{"compound": "NiPt6W", "space_group": "P4/mmm", "system": "neutral missing nickel atom, 32-atom supercell", "method": "PBEsol", "electronic DOS in a window of about ±0.4 eV centered on the Fermi energy [states/eV per atom]": 1.000, "electron spin polarization in an energy window around EF [%]": -11.43, "maximum site-projected spin moment [Bohr magnetons]": 0.694}
{"compound": "BiAuPd4Mg2", "space_group": "R-3m", "method": "HSE12s", "computed energy gap [eV]": 0.00}
{"compound": "Ga2Zn2Pt2Mg", "space_group": "R-3m", "method": "r²SCAN", "a [Å]": 4.330, "unit-cell parameter c [Å]": 20.54}
{"compound": "Sn2AuPd9", "space_group": "P4/mmm", "system": "neutral missing palladium atom (site 2 of 4), 24-atom cell, chemical potentials of the pure elements", "method": "SevenNet-l3i5 (machine-learned potential)", "formation energy [eV]": 0.94}
{"compound": "Al2InSb3", "space_group": "C2", "system": "(100) face, 20.0-Å-thick slab", "method": "r²SCAN", "E_surf [J m-2]": 0.55}
{"compound": "Zn8Pd6MnTi", "space_group": "I4/mmm", "method": "BEEF-vdW", "remark": "doubtful", "electronic DOS in a window of about ±0.4 eV centered on the Fermi energy [states/eV per atom]": 0.456, "electron spin polarization in an energy window around EF [%]": -9.55, "maximum site-projected spin moment [Bohr magnetons]": 3.538, "MnPd3Zn4–TiPd3Zn4 mixing energy (P4/mmm endmembers as reference) [meV per atom]": -0.445}
{"compound": "PbCs2F2Cl2", "space_group": "I4/mmm", "system": "(100) face, 4.9-Å-thick slab", "method": "PBEsol", "valence band maximum below the vacuum level [eV]": 5.60}
{"compound": "Al5Pt4Rh", "space_group": "P4/m", "method": "MACE-MPA-0 (machine-learned potential)", "remark": "doubtful: it relaxed to a cell whose proportions differ from the given one's by over 8%", "softest optical mode frequency at q = 0 (negative if unstable) [cm⁻¹]": 51.43}
{"compound": "HfMgSb", "space_group": "P4/nmm", "system": "(001) face, 14.7-Å-thick slab", "method": "PBEsol", "electronic DOS in a window of about ±0.2 eV centered on the Fermi energy [states/eV per atom]": 0.304}
{"compound": "trinickel aluminide (Ni3Al)", "space_group": "Pmmn", "system": "(100) face, 4.0-Å-thick slab", "method": "EAM (force field)", "E_surf [J m-2]": 1.45}
{"compound": "HgLiCsSe2", "space_group": "I-4m2", "method": "PBEsol", "V/N [A^3/atom]": 27.6}
{"compound": "Al3In3N5P", "space_group": "Cm", "system": "neutral missing aluminum atom (site 2 of 3), 36-atom cell, chemical potentials of the pure elements", "method": "r²SCAN", "formation energy [eV]": 5.43}
{"compound": "potassium manganese trifluoride (KMnF3)", "system": "film with its surfaces parallel to the (100) planes, around 9 angstroms thick, outermost fluorine swapped out for chlorine", "method": "HSE06", "maximum site-projected spin moment [Bohr magnetons]": 4.445}
{"compound": "ordered Mg0.4Cd0.2Zn0.4Te", "space_group": "I-4m2", "system": "(100) face, 8.9-Å-thick slab", "method": "PBEsol", "E_surf [J m-2]": 0.31}
{"compound": "V7SiAl4C4", "space_group": "Aem2", "system": "dopants far apart", "method": "HSE06", "electronic DOS in a window of about ±0.4 eV centered on the Fermi energy [states/eV per atom]": 0.398}
{"compound": "AlGa2Pd2", "space_group": "P-3m1", "method": "PET-OMat-S (machine-learned potential)", "shear modulus (VRH average) [GPa]": 37.91, "Hill Young's modulus EH [GPa]": 101.8, "C11 [GPa]": 154.9, "C12 [GPa]": 78.11, "C13 [GPa]": 76.72, "C33 [GPa]": 208.3}